## vapor-phase conversion of CuCl and AlH3 into CuH and AlH2Cl by exchange of ligands
collision theory for hard spheres 5 Å across results
remark: not checked against measurements; no saddle was found, and the real rate may be far lower; the pair may be trapped as a complex
log10 rate constant (upper bound, cm3 molecule-1 s-1, 100 °C, high-P limit): -9.3
log10 rate constant (upper bound, cm3 molecule-1 s-1, 200 °C, high-P limit): -9.3
log10 rate constant (upper bound, cm3 molecule-1 s-1, 300 °C, high-P limit): -9.2
log10 rate constant (upper bound, cm3 molecule-1 s-1, 400 °C, high-P limit): -9.2

## vapor-phase conversion of ScBr3 and Al(CH3)3 into Sc(CH3)Br2 and Al(CH3)2Br by exchange of ligands
collision-limit rate theory on PW6B95-D3(BJ)//ωB97X-D3(BJ) results
remark: not checked against measurements; no saddle was found, and the real rate may be far lower; the pair may be trapped as a complex
log10 rate constant (upper bound, cm3 molecule-1 s-1, 100 °C, high-P limit): -14.6
log10 rate constant (upper bound, cm3 molecule-1 s-1, 200 °C, high-P limit): -13.2
log10 rate constant (upper bound, cm3 molecule-1 s-1, 300 °C, high-P limit): -12.2
log10 rate constant (upper bound, cm3 molecule-1 s-1, 400 °C, high-P limit): -11.6

## vapor-phase conversion of CoCl2 and AlH3 into CoHCl and AlH2Cl by exchange of ligands
collision-limit rate theory on r²SCAN-D4//ωB97X-D3(BJ) results
remark: not checked against measurements; no saddle was found, and the real rate may be far lower; the pair may be trapped as a complex
log10 rate constant (upper bound, cm3 molecule-1 s-1, 100 °C, high-P limit): -9.4
log10 rate constant (upper bound, cm3 molecule-1 s-1, 200 °C, high-P limit): -9.3
log10 rate constant (upper bound, cm3 molecule-1 s-1, 300 °C, high-P limit): -9.3
log10 rate constant (upper bound, cm3 molecule-1 s-1, 400 °C, high-P limit): -9.3

## gas-phase ligand exchange Ti(N(CH3)2)2Cl2 + AlH3 → TiH(N(CH3)2)Cl2 + AlH2(N(CH3)2)
collision-limit rate theory on CCSD(T)//ωB97X-D3(BJ) results
remark: not checked against measurements; no saddle was found, and the real rate may be far lower; the pair may be trapped as a complex
log10 rate constant (upper bound, cm3 molecule-1 s-1, 100 °C, high-P limit): -13.3
log10 rate constant (upper bound, cm3 molecule-1 s-1, 200 °C, high-P limit): -12.1
log10 rate constant (upper bound, cm3 molecule-1 s-1, 300 °C, high-P limit): -11.3
log10 rate constant (upper bound, cm3 molecule-1 s-1, 400 °C, high-P limit): -10.7

## homogeneous gas reaction NbCl5 + SiCl3 → NbCl4 + SiCl4 (abstraction route)
collision theory for hard spheres 5 Å across results
remark: not checked against measurements; no saddle was found, and the real rate may be far lower
log10 rate constant (upper bound, cm3 molecule-1 s-1, 100 °C, high-P limit): -9.6
log10 rate constant (upper bound, cm3 molecule-1 s-1, 200 °C, high-P limit): -9.6
log10 rate constant (upper bound, cm3 molecule-1 s-1, 300 °C, high-P limit): -9.5
log10 rate constant (upper bound, cm3 molecule-1 s-1, 400 °C, high-P limit): -9.5

## vapor-phase conversion of ScCl3 and SiH(CH3)3 into ScHCl2 and SiCl(CH3)3 by exchange of ligands
collision-limit rate theory on CCSD(T)//ωB97X-D3(BJ) results
remark: not checked against measurements; no saddle was found, and the real rate may be far lower
log10 rate constant (upper bound, cm3 molecule-1 s-1, 100 °C, high-P limit): -24.6
log10 rate constant (upper bound, cm3 molecule-1 s-1, 200 °C, high-P limit): -21.2
log10 rate constant (upper bound, cm3 molecule-1 s-1, 300 °C, high-P limit): -18.9
log10 rate constant (upper bound, cm3 molecule-1 s-1, 400 °C, high-P limit): -17.3

## vapor-phase conversion of NbF5 and AlI3 into NbF4I and AlFI2 by exchange of ligands
collision-limit rate theory on r²SCAN-D4//ωB97X-D3(BJ) results
remark: not checked against measurements; no saddle was found, and the real rate may be far lower
log10 rate constant (upper bound, cm3 molecule-1 s-1, 100 °C, high-P limit): -9.9
log10 rate constant (upper bound, cm3 molecule-1 s-1, 200 °C, high-P limit): -9.8
log10 rate constant (upper bound, cm3 molecule-1 s-1, 300 °C, high-P limit): -9.7
log10 rate constant (upper bound, cm3 molecule-1 s-1, 400 °C, high-P limit): -9.7

## gas-phase ligand exchange Ni(CH2CHCH2)Cp + AlI3 → NiCpI + Al(CH2CHCH2)I2
collision-limit rate theory on PW6B95-D3(BJ)//ωB97X-D3(BJ) results
remark: not checked against measurements; no saddle was found, and the real rate may be far lower; needs a change of spin, so may be far slower
triplet-channel upper bound on log₁₀[k_∞(100 °C)/(cm³ molecule⁻¹ s⁻¹)]: -11.8
triplet-channel upper bound on log₁₀[k_∞(200 °C)/(cm³ molecule⁻¹ s⁻¹)]: -11.0
triplet-channel upper bound on log₁₀[k_∞(300 °C)/(cm³ molecule⁻¹ s⁻¹)]: -10.5
triplet-channel upper bound on log₁₀[k_∞(400 °C)/(cm³ molecule⁻¹ s⁻¹)]: -10.2

## gas-phase reaction Ru(chd)(CO)2 + SiH(OSiH3)3 → RuH(Si(OSiH3)3)(chd)(CO)2, second reactant: a molecular model of a hydride; surface modeled: silica; chd: 1,3-cyclohexadiene
collision theory for hard spheres 5 Å across results
remark: not checked against measurements; no saddle was found, and the real rate may be far lower
log10 rate constant (upper bound, cm3 molecule-1 s-1, 100 °C, high-P limit): -9.7
log10 rate constant (upper bound, cm3 molecule-1 s-1, 200 °C, high-P limit): -9.6
log10 rate constant (upper bound, cm3 molecule-1 s-1, 300 °C, high-P limit): -9.6
log10 rate constant (upper bound, cm3 molecule-1 s-1, 400 °C, high-P limit): -9.5

## the gas-phase ligand exchange Al(CH3CH(CH3)O)(CH3)2 + AlH3 → AlH(CH3)2 + AlH2(CH3CH(CH3)O)
collision-limit rate theory on ωB97M-V//ωB97X-D3(BJ) results
remark: not checked against measurements; no saddle was found, and the real rate may be far lower; the pair may be trapped as a complex
log10 rate constant (upper bound, cm3 molecule-1 s-1, 100 °C, high-P limit): -9.5
log10 rate constant (upper bound, cm3 molecule-1 s-1, 200 °C, high-P limit): -9.4
log10 rate constant (upper bound, cm3 molecule-1 s-1, 300 °C, high-P limit): -9.4
log10 rate constant (upper bound, cm3 molecule-1 s-1, 400 °C, high-P limit): -9.3

## the gas-phase ligand exchange HfF4 + TiCl4 → HfClF3 + TiCl3F
collision-limit rate theory on PBE0-D3(BJ)//ωB97X-D3(BJ) results
remark: not checked against measurements; no saddle was found, and the real rate may be far lower
log10 rate constant (upper bound, cm3 molecule-1 s-1, 100 °C, high-P limit): -9.7
log10 rate constant (upper bound, cm3 molecule-1 s-1, 200 °C, high-P limit): -9.6
log10 rate constant (upper bound, cm3 molecule-1 s-1, 300 °C, high-P limit): -9.6
log10 rate constant (upper bound, cm3 molecule-1 s-1, 400 °C, high-P limit): -9.6

## gas-phase reaction between SiH4 and atomic Br yielding SiH3 and HBr by abstraction
collision-limit rate theory on CCSD(T)//ωB97X-D3(BJ) results
remark: this method's rates of abstraction were about tenfold off measurements; no saddle was found, and the real rate may be far lower
log10 rate constant (upper bound, cm3 molecule-1 s-1, 100 °C, high-P limit): -10.1
log10 rate constant (upper bound, cm3 molecule-1 s-1, 200 °C, high-P limit): -9.6
log10 rate constant (upper bound, cm3 molecule-1 s-1, 300 °C, high-P limit): -9.4
log10 rate constant (upper bound, cm3 molecule-1 s-1, 400 °C, high-P limit): -9.3

## vapor-phase conversion of ZrF4 and BH3 into ZrHF3 and BH2F by exchange of ligands
collision-limit rate theory on r²SCAN-D4//ωB97X-D3(BJ) results
remark: not checked against measurements; no saddle was found, and the real rate may be far lower
log10 rate constant (upper bound, cm3 molecule-1 s-1, 100 °C, high-P limit): -18.7
log10 rate constant (upper bound, cm3 molecule-1 s-1, 200 °C, high-P limit): -16.4
log10 rate constant (upper bound, cm3 molecule-1 s-1, 300 °C, high-P limit): -14.9
log10 rate constant (upper bound, cm3 molecule-1 s-1, 400 °C, high-P limit): -13.9

## vapor-phase conversion of ScCl3 and Si2H6 into ScHCl2 and SiH3SiH2Cl by exchange of ligands
collision-limit rate theory on r²SCAN-D4//ωB97X-D3(BJ) results
remark: not checked against measurements; no saddle was found, and the real rate may be far lower
log10 rate constant (upper bound, cm3 molecule-1 s-1, 100 °C, high-P limit): -28.2
log10 rate constant (upper bound, cm3 molecule-1 s-1, 200 °C, high-P limit): -23.8
log10 rate constant (upper bound, cm3 molecule-1 s-1, 300 °C, high-P limit): -21.0
log10 rate constant (upper bound, cm3 molecule-1 s-1, 400 °C, high-P limit): -19.0

## vapor-phase conversion of ZrF4 and AlH(CH3)2 into ZrHF3 and Al(CH3)2F by exchange of ligands
collision-limit rate theory on ωB97M-V//ωB97X-D3(BJ) results
remark: not checked against measurements; no saddle was found, and the real rate may be far lower; the pair may be trapped as a complex
log10 rate constant (upper bound, cm3 molecule-1 s-1, 100 °C, high-P limit): -11.9
log10 rate constant (upper bound, cm3 molecule-1 s-1, 200 °C, high-P limit): -11.2
log10 rate constant (upper bound, cm3 molecule-1 s-1, 300 °C, high-P limit): -10.7
log10 rate constant (upper bound, cm3 molecule-1 s-1, 400 °C, high-P limit): -10.4

## vapor-phase conversion of TiF4 and AlCl3 into TiClF3 and AlCl2F by exchange of ligands
collision-limit rate theory on CCSD(T)//ωB97X-D3(BJ) results
remark: not checked against measurements; no saddle was found, and the real rate may be far lower
log10 rate constant (upper bound, cm3 molecule-1 s-1, 100 °C, high-P limit): -9.6
log10 rate constant (upper bound, cm3 molecule-1 s-1, 200 °C, high-P limit): -9.5
log10 rate constant (upper bound, cm3 molecule-1 s-1, 300 °C, high-P limit): -9.5
log10 rate constant (upper bound, cm3 molecule-1 s-1, 400 °C, high-P limit): -9.5